DFT results

Formula; Space group; Functional; Computed band gap [eV]
HgBe3STe3; Amm2; DFT-r2SCAN; 1.0